We ran HSE06 on the C_Si-H_i associate in quartz (SiO2) (P3221, #154) (in its lowest form at each charge) (remark: not checked against measurements) and found that its lowest principal elastic dipole moment at charge +1 and E_F = E_v (positive sign: defect expands the lattice) is -7.8 eV, its median eigenvalue of P_ij for q = +1 and E_F = E_v (positive = lattice expansion) is -6.3 eV and its maximum eigenvalue of the elastic dipole tensor P_ij for q = +1 and E_F = E_VBM (positive = expansive) is 3.0 eV.
When the etch step HCl(g) → Cl (on 1 Al) + H (on 1 O) (HCl splitting its H-Cl bond, starting over Al and O) on bare (0001) face of alpha-phase Al2O3 (1.37 nm² cell) is calculated with r2SCAN+rVV10 (remark: not checked against measurements; no saddle was found), the activation barrier from the start of the path is 0.00 eV.